Simulation summary

HSE06 on r²SCAN geometries run on amorphous phase of InGaZnO4 (3 K/ps quench), In atom (neighbours O at 2.16, 2.16, 2.24 and 2.32 Å; nearest metal Zn at 3.29 Å; 1.96 Å from the defect) with the most spin in its sphere at an O vacancy (charge +1; the missing O was bonded to 1 In, 1 Ga and 1 Zn; nearest metals In at 2.0 Å, Zn at 2.0 Å, Ga at 2.6 Å, Ga at 3.2 Å and In at 3.8 Å) (remark: not checked against measurements; a learned potential made the glass; it may ionize in a larger cell; this method's Ga and In couplings were 30 to 70% too small in two measured radicals; the isotropic part lacks core polarization; this form is never the stable one in HSE06) finished: ¹¹⁵In hyperfine tensor average (Axx + Ayy + Azz)/3 = 5772 MHz, ¹¹⁵In hyperfine interaction along the principal axis of weakest coupling = 5692 MHz, intermediate-magnitude principal value of the ¹¹⁵In hyperfine tensor = 5693 MHz, ¹¹⁵In A-tensor principal value (largest by absolute value) = 5933 MHz